- ordered HgSe0.8Te0.2 (Imm2): optB88-vdW E_form -0.1 eV atom⁻¹
- ordered Hf0.5Zr0.5SiO4 (I-4m2): PBE E_form -3.1 eV atom⁻¹
- SnBiSbSe4 (R3m): r²SCAN+SOC (remark: doubtful: it includes the strain energy of another functional's geometry) E_form -0.1 eV atom⁻¹
- NiRuAl2 (P4/mmm): PW91 E_form -0.7 eV atom⁻¹
- LaHfNO2 (Imma): SevenNet-l3i5 (machine-learned potential) E_form -2.8 eV atom⁻¹
- ScC2 (P6/mmm): PBE E_form 0.4 eV atom⁻¹
- ZrSi2O6 (C2): SevenNet-0 (machine-learned potential) E_form -2.9 eV atom⁻¹
- ordered WS1.25Se0.75 (Pm), Pm chemical order, 40% hetero-pairs: PBE+D3(BJ) E_form -0.8 eV atom⁻¹
- TiRu3CN3 (P3m1): LAK (remark: doubtful: it includes the strain energy of another functional's geometry) E_form 0.1 eV atom⁻¹
- Zn4SiS6 (Cc): PBE (remark: doubtful: the cell isn't fully relaxed) E_form -0.8 eV atom⁻¹
- LuAP (LuAlO3) (Cm): rSCAN (remark: doubtful: it includes the strain energy of another functional's geometry) E_form -3.4 eV atom⁻¹
- SrZnVO4 (I4mm): r²SCAN (remark: doubtful: it includes the strain energy of another functional's geometry) E_form -2.3 eV atom⁻¹
- GdScSi4 (I-4m2): MACE-MPA-0 (machine-learned potential) E_form -0.5 eV atom⁻¹
- NiAuIn (P63/mmc): PBE E_form 0.0 eV atom⁻¹
- ordered Hg0.2Zn0.8S (R3m): PBEsol (remark: doubtful: it includes the strain energy of another functional's geometry) E_form -0.7 eV atom⁻¹
- YGaAlN3 (Cm): PBE (remark: doubtful: it includes the strain energy of another functional's geometry) E_form -1.1 eV atom⁻¹
- GaBAsSb (R3m): PBE (remark: doubtful: it includes the strain energy of another functional's geometry) E_form 0.2 eV atom⁻¹
- Ca2AgIn (Amm2): PET-MAD-S 1.6 (machine-learned potential) E_form -0.4 eV atom⁻¹
- tin nitride (Sn3N4) (P31c): PET-OMAD-S (machine-learned potential) E_form 0.2 eV atom⁻¹
- LaScAl2O6 (R32): PBEsol E_form -3.3 eV atom⁻¹
- AgBiSeTe (R3m): MACE-MPA-0 (machine-learned potential) E_form -0.1 eV atom⁻¹
- Rb3NbO8 (I-42m): MACE-MPA-0 (machine-learned potential) E_form -1.5 eV atom⁻¹
- ordered Ga0.5Al0.5As0.5Sb0.5 (R3m): revTPSS (remark: doubtful: it includes the strain energy of another functional's geometry) E_form -0.2 eV atom⁻¹
- HfMo2WN2 (P4mm): LAK (remark: doubtful: it includes the strain energy of another functional's geometry) E_form -0.6 eV atom⁻¹